Simulation summary

With r2SCAN meta-GGA, we obtain for Pd6Al2Si (P-62m) a G of 34.2 GPa and a modulus of elasticity of 96 GPa.
Calculations on FeSbO4 (P2_12_12) with r2SCAN+U yield a magnetic moment per atom of 0.0 μB/atom.
With r2SCAN+rVV10, we obtain for KNaSe (Pnma) a magnetic moment per atom of 0.0 μB/atom.
Calculations on Sc3Os3Cu2Be (C2/m) with r2SCAN meta-GGA yield a volume of 15 Å³ per atom.
Experimentally, CsNiF3 (phase not stated) has a saturation moment per atom of 0.12 μB (4.2 K, not the form ordering near 2.7 K). With r2SCAN+rVV10, we obtain for hexagonal CsNiF3 (P63/mmc) (remark: the magnetic order is undecided) a magnetic moment per atom of 0.4 μB/atom.
With r2SCAN meta-GGA, we obtain for CoGa2 (P4/mmm) a volume of 15 Å³ per atom.
With HSE06 hybrid DFT, we obtain for KAg3HfS4 (P-43m) a calculated band gap of 2.4 eV.
With HSE06 hybrid DFT, we obtain for MnF3 (C2/c) a lowering of the HSE06 energy gap when all spins are set parallel of 0.95 eV and a HSE06 band gap E_g for ferromagnetic ordering of 2.38 eV.